Simulation summary

Within MACE-MPA-0 (machine-learned potential), the (110) face of tetragonal Co2NiCu2 in I4mm, no. 107 (6.9-Å-thick slab) is found to have a surface energy γ of 1.90 J m⁻².
Within HSEsol+SOC, trigonal AuNiBi2 in P-3m1, no. 164 is found to have a D(E) averaged from about 0.2 eV below to about 0.2 eV above E_F of 0.356 states/eV per atom and an average Fermi velocity of 7.209 10⁵ m/s.
A free-standing 2D crystal of rhombohedral BiSbSeTe2 in R3m, no. 160 (1 layer thick) was studied in rSCAN (remark: doubtful: it includes the strain energy of another functional's geometry), where its formation enthalpy equals -0.22 eV atom⁻¹.
Within HSE, tetragonal Rb4HfTe4 in I-42m, no. 121 is found to have a calculated direct band gap of 3.184 eV.
Within SevenNet-l3i5 (machine-learned potential), tetragonal Nb5Mo4 in I4/mmm, no. 139 is found to have an atomic volume of 17.1 Å^3/atom.
Within r²SCAN, rhombohedral ScPdCuNi3 in R3m, no. 160 is found to have an atomic volume of 12.8 Å^3/atom.
The (0001) surface of Fe3Pt in R-3m (5.2 Å film) was studied in HSE, where its net spin moment equals 2.44 μ_B/atom.
Within vdW-DF-cx, the (110) face of L21 ZrCu2In (6.7-Å-thick slab) is found to have a D(E) averaged from about 0.2 eV below to about 0.2 eV above E_F of 0.644 states/eV per atom.
The (100) surface of Co3Ni in Pmmn (4.0 Å film) was studied in HSE12s (remark: doubtful: the cells may be in different spin or electronic states, so their differences needn't come from the stated change), where its net spin moment equals 1.78 μ_B/atom.
A substitutional Pt impurity at the Mg site (Pt_Mg) in cubic Mg2SiO4 in Fd-3m, no. 227 (1 of 16 replaced) was studied in PBEsol+U, where its calculated electronic gap between occupied and empty levels equals 0.887 eV.
Within r²SCAN, tetragonal Sc4ZrRh5 in P4/mmm, no. 123 is found to have a formation enthalpy of -1.04 eV atom⁻¹.
The (100) surface of Rb2NiBr5 in I4mm (18.6 Å film) was studied in MACE-MPA-0 (machine-learned potential), where its surface energy γ equals 0.08 J m⁻².
A substitutional Ir impurity at the Nb site (Ir_Nb) in CrB-type NbB (1 of 14 replaced) was studied in GGA-PBEsol, where its D(E) averaged from about 0.4 eV below to about 0.4 eV above E_F equals 0.328 states/eV per atom.
The (010) surface of Mg2Nb2O7 in C2/m (8.7 Å film) was studied in N12-SX, where its electron affinity (EA) equals 2.61 eV.
tetragonal Ba5Au2O8 in I4/mmm, no. 139 was studied in PBEsol+D3(BJ), where its electron effective mass m* equals 0.58 m_0.
Zr2CuAg3Si4 in C222 was studied in GGA-PBEsol (remark: doubtful: it relaxed to a cell whose proportions differ from the given one's by over 8%), where its D(E) averaged from about 0.4 eV below to about 0.4 eV above E_F equals 0.298 states/eV per atom and its energy of mixing ΔE_mix (reference states: ZrCu2Si2 and ZrAg2Si2, both in space group I4/mmm) equals 19.03 meV/atom.
Within MACE-MPA-0 (machine-learned potential), a neutral Ti vacancy (V_Ti) (site 2 of 3) in tetragonal Ti4Mo3Al9 in P4/mmm, no. 123 (vs. pure elements, 32 atoms/cell) is found to have a formation energy E_f of 1.65 eV.
Within HSE, a substitutional Zn impurity at the Al site (Zn_Al) (site 6 of 6) in trigonal CoCu3Al6 in P3m1, no. 156 (1 of 18 replaced) (remark: doubtful: it includes the strain energy of another functional's geometry) is found to have a substitution energy of 0.09 eV.
Within r²SCAN, the (100) face of monoclinic In3AlSb4 in C2/m, no. 12 (7.0-Å-thick slab) (remark: doubtful) is found to have a D(E) averaged from about 0.2 eV below to about 0.2 eV above E_F of 0.289 states/eV per atom.
orthorhombic TiMoAl2 in Imm2, no. 44 was studied in vdW-DF3-opt2, where its D(E) averaged from about 0.2 eV below to about 0.2 eV above E_F equals 0.721 states/eV per atom and its average Fermi velocity equals 2.604 10⁵ m/s.
Within r²SCAN, neutral Pt on the B site (Pt_B) in trigonal SrCaPt8B2 in P-31m, no. 162 (calculated in a cell of 36 atoms) is found to have a D(E) averaged from about 0.4 eV below to about 0.4 eV above E_F of 0.491 states/eV per atom.
A neutral H interstitial (H_i) in orthorhombic Hf3ZrRu4 in Pmmm, no. 47 (calculated in a cell of 32 atoms) was studied in r²SCAN, where its D(E) averaged from about 0.4 eV below to about 0.4 eV above E_F equals 0.324 states/eV per atom.
Within r²SCAN, a substitutional Fe impurity at the Zn site (Fe_Zn) in chalcopyrite ZnSnAs2 (1 of 8 replaced) is found to have a total magnetic moment per cell of 4 μB and a maximum local spin moment of 3.276 μB.
The (010) surface of K5AuCl4 in C2/m (8.9 Å film) was studied in HSE12s+SOC (remark: doubtful: it includes the strain energy of another functional's geometry), where its surface energy γ equals 0.24 J m⁻².
Within HISS, the (100) face of orthorhombic CdAs2 in Pna21, no. 33 (10.3-Å-thick slab) is found to have a calculated direct band gap of 2.155 eV.
Within r²SCAN+SOC, the (11-20) surface of Hf3N4 in R-3m (8.5 Å film) (remark: doubtful: it includes the strain energy of another functional's geometry) is found to have a surface energy γ of 2.39 J m⁻².
Within GGA-PBEsol, Sn substituting for Si in ZrSiP2 in Pm (14.3% Sn) is found to have a D(E) averaged from about 0.4 eV below to about 0.4 eV above E_F of 0.087 states/eV per atom.
Within GGA-PBEsol, monoclinic Ti16Cu2Ag9 in C2/m, no. 12 (pair in the close arrangement) is found to have a D(E) averaged from about 0.4 eV below to about 0.4 eV above E_F of 0.865 states/eV per atom and a pair interaction energy (negative = attractive) of 0.037 eV.
Within optB88-vdW, a substitutional Ba impurity at the Ca site (Ba_Ca) in orthorhombic Ca2SnO4 in Pbam, no. 55 (1 of 8 replaced) is found to have a calculated largest energy gap near the Fermi level of 2.640 eV and a calculated electronic gap between occupied and empty levels of 2.640 eV. Measurements on undoped Ca2SnO4 (Pbam) find a band gap of 5.05 eV.
tetragonal NiZnAl4 in I41/amd, no. 141 was studied in GGA-PBEsol, where its lowest zone-centre optic mode frequency (negative when imaginary) equals 143.0 1/cm.
Within PBEsol+DMFT, a substitutional Sn impurity at the Si site (Sn_Si) in trigonal NiSiP2 in P3m1, no. 156 (x_Sn = 25%) is found to have a maximum long-time d-shell magnetic moment in the paramagnetic phase of 0.083 μB and a largest unscreened (instantaneous) d-shell local moment of 1.020 μB.
The (11-20) face of hexagonal CaYPt4Sn2 in P-6m2, no. 187 (4.5-Å-thick slab) was studied in GGA-PBEsol (remark: doubtful), where its D(E) averaged from about 0.2 eV below to about 0.2 eV above E_F equals 0.600 states/eV per atom.